First-principles data

Si(001)-(2×1) with SB steps lacking rebonded edge atoms and H passivation away from the reaction site, reaction BCl3(g) → BCl2* + Cl* (dissociative adsorption) at two neighbouring atoms of a step's edge (bare Si and bare Si), lateral cell area of 4.73 nm² / r²SCAN+rVV10 (remark: not checked against measurements) / precursor-state adsorption energy before reaction (negative = bound) -0.63 eV / energy of the product relative to the separated reactants -2.36 eV
amorphous SiO₂ with an areal fluorine density of 4.1 atoms/nm², etch step (*O)2SiF2 + CH3F(g) → (*O)SiF3 + *OCH3 (CH3F breaking the Si-O back bond), fourfold-coordinated Si, initially 1.56/1.58 Å from its F neighbors and 1.60/1.61 Å from its O neighbors, 1.61 Å bond dissociates, 1.45 nm² simulation cell / RPBE//r²SCAN+rVV10 (remark: not checked against measurements; one patch of a glass that a learned potential made; one site of one small amorphous model; the surface is metastable, as it has a lower form) / adsorption energy of the pre-reaction complex (negative if exothermic) 0.26 eV / E(product) − E(separated reactants) 0.37 eV